Simulation summary

HSE06 hybrid DFT gives a (001)-oriented slab of MnO2 (~10 Å thick, outermost O replaced by S) (remark: doubtful) an E_vac − E_CBM of 5.5 eV.

r²SCAN+SOC gives the (010) surface of Cu2HgSiSeTe3 (Cm) (12.8 Å film) (remark: doubtful: the cells may differ in a second way, such as a distortion that only some of them made, so their differences needn't come from the stated change) an E_vac − E_CBM of 4.7 eV.

HISS+SOC predicts that the (110) BiAgSr surface (No. 216) (film thickness 10.0 Å) has an E_vac − E_CBM of 3.2 eV.

WC gives the (11-20) Zn2MgN2 surface (No. 164) (film thickness 6.6 Å) an E_vac − E_CBM of 3.5 eV.